| Formula | Space group | Method | Mean atomic volume [Å³ per atom] |
|---|---|---|---|
| triclinic InLiSe3Zn | No. 1 | r²SCAN | 25 |